Computed values

We ran DFT (r2SCAN) on In3Pd2Hf3 (space group P-62m) and found that its E_f is -0.52 eV/atom. We ran DFT (r2SCAN) on the (101) surface of ZrW4Mo5 (space group P4/mmm) (12.4 Å film) and found that its calculated band gap is 0.00 eV. When Fe_In (11-fold site) in In3Ni2 (space group P-3m1) (1 in 18) is calculated with DFT (r2SCAN), the density of electronic states g(E) within roughly 0.4 eV on either side of the Fermi level is 0.378 states/eV per atom, the spin polarization ratio near the Fermi energy is -8.71 % and the highest spin magnetic moment among all atomic sites is 3.344 μB. We ran DFT (r2SCAN) on Hg2CdMgSe4 (space group P-1) and found that its directional harmonic mean hole mass ⟨1/m_h*⟩⁻¹ is 0.649 m0. When a neutral P vacancy (site 2 of 6) in GaAl6P6As (space group R3m) (42-atom cell, from the pure elements) is calculated with DFT (r2SCAN), the ΔE_f is 4.07 eV. When the Ga5P2Sb3 (11-20) surface (space group R3m) (4.1 Å film) is calculated with PET-OMAD-S (machine-learned potential), the E_surf is 0.47 J/m^2. We ran DFT (r2SCAN) on the GaY3Se2 (010) surface (space group Immm) (14.4 Å film) and found that its average nearest-neighbor distance ⟨d_NN⟩ is 2.859 Å, its height difference between the highest and lowest nuclei in the film is 11.92 Å and its minimum interatomic distance is 2.746 Å. We ran r2SCAN-L on the (101) surface of Rh4NiIn5 (space group P4/mmm) (9.2 Å film) and found that its E_vac − E_F is 3.91 eV. We ran PET-OMat-S (machine-learned potential) on Al10PtNiTi2 (space group I4/mmm) and found that its bulk modulus B_0 is 110 GPa. We ran HISS on the fluorite protactinium(IV) oxide (110) surface (3.8 Å film) and found that its calculated band gap is 0.00 eV. We ran DFT (r2SCAN) on the Ga3RuCa2 (10-10) surface (space group P63/mmc) (4.7 Å film) and found that its E_surf is 0.88 J/m^2. When the Ga4Ag5 (110) surface (space group I4/mmm) (14.0 Å film) is calculated with hybrid DFT (HSE06) (remark: doubtful), the density of electronic states g(E) within roughly 0.2 eV on either side of the Fermi level is 0.269 states/eV per atom. When neutral Sr_i in CoRuSrO6 (space group P312) (27-atom cell) is calculated with PBEsol+DMFT, the maximum long-time d-shell magnetic moment in the paramagnetic phase is 1.792 μB and the maximum instantaneous local moment of a d shell is 2.316 μB. When In_Ga in Ga2Se2Te (space group I41md) (1 in 12) is calculated with DFT (r2SCAN), the substitution energy E_sub is 0.05 eV. When LaAu2ZnAl (space group I-4m2) is calculated with DFT (PBEsol), the bulk modulus B_0 is 101 GPa. We ran DFT (PBEsol) on the (001) surface of W6Mo (space group Fmmm) (15.6 Å film) and found that its E_surf is 3.58 J/m^2. When NbSr2N3 (space group C2/c) is calculated with DFT (PBEsol), the E_f is -1.17 eV/atom. When neutral Ru_Sn in SnRu2Zr (space group Fm-3m) (32-atom cell, from the pure elements) is calculated with DFT (LDA) (remark: doubtful: it includes the strain energy of another functional's geometry), the ΔE_f is 3.44 eV. When In_Sb in A15 V3Sb (1 in 8) is calculated with BEEF-vdW (remark: doubtful: it includes the strain energy of another functional's geometry), the substitution energy E_sub is 1.58 eV. When WRu2Zn (space group P4/mmm) is calculated with MACE-MPA-0 (machine-learned potential), the bulk modulus B_0 is 238 GPa. We ran DFT (r2SCAN) on the (100) surface of YRuSn3 (space group I4mm) (9.3 Å film) (remark: doubtful: the cells may differ in a second way, such as a distortion that only some of them made, so their differences needn't come from the stated change) and found that its E_surf is 0.73 J/m^2. When Cd3ZnMn3Sc2 (space group Cm) is calculated with DFT (PBEsol), the density of electronic states g(E) within roughly 0.4 eV on either side of the Fermi level is 0.822 states/eV per atom and the ΔH_mix relative to Sc2Mn3Zn4 (Fmmm) and Sc2Mn3Cd4 (Fmmm) is 2.321 meV/atom. We ran DFT (r2SCAN) on I_At in ThFr2At6 (space group Fm-3m) (1 in 24) and found that its lattice constant a is 12.50 Å, its mean distance between the dopant and the closest atom is 3.075 Å and its ΔV/V (per-atom volumes) is -0.235 %. When the CuMo (110) surface (space group P4/mmm) (9.1 Å film) is calculated with DFT (r2SCAN), the E_vac − E_F is 4.29 eV.